Computed values

When WCl₆ adsorbed on Si-terminated tetragonal WSi₂(112) precovered with 4.8 CH₃ per nm² (A = 1.24 nm²) is calculated with optB88-vdW//rev-vdW-DF2 (remark: the same calculation in rev-vdW-DF2 missed its lab check on clean surfaces; includes a transfer of charge that depends on the cell, and is probably overstated; an adsorbed state may be short-lived; it binds differently on the clean surface), the ΔE_ads relative to the clean surface (positive = weaker adsorption) is 1.24 eV.
We ran r2SCAN+rVV10//rev-vdW-DF2 on Zn(C₂H₅)₂ adsorbed on the (111) surface of iridium precovered with 1.9 hfac per nm² (1.61 nm² cell, hfac: hexafluoroacetylacetonate) (remark: the same calculation in rev-vdW-DF2 missed its lab check on clean surfaces; an adsorbed state may be short-lived; it may split as it lands; the clean surface's cell may differ in width) and found that its ΔE_ads relative to the clean surface (positive = weaker adsorption) is -0.07 eV.